- hexagonal CrTe2 (P6_3mc): r2SCAN+rVV10 absolute local spin moment on Cr including SOC 2.96 μB, absolute local spin moment on Te including SOC 0.20 μB, total spin moment (SOC included) 2.54 μB per formula unit